DFT results

[ωB97M-V//ωB97X-D3(BJ)] IrH⁻ + PF3 channel of dissociative attachment to IrH(PF3) in the gas phase (remark: not checked against measurements; includes a large, rough spin-orbit shift): thermochemical onset at 0 K = 0.89 eV